DFT results

Within DD-PBE0, oxygen interstitial defect in amorphous In-Ga-Zn oxide of metal composition In:Ga:Zn = 2:3:1 (at a site where it rests at charge 0 as a peroxide ion, with O bonded to Ga at 2.06 Å, Ga at 2.24 Å, In at 2.28 Å, and O bonded to In at 2.19 Å, In at 2.45 Å, Fermi level at the conduction band minimum, against ½O2) (remark: a learned potential made the glass; not checked against measurements, and a related check on crystals missed; a single hole may be bound too weakly; one site in one model) is found to have an energy required to form the defect in charge state -1 of -0.47 eV.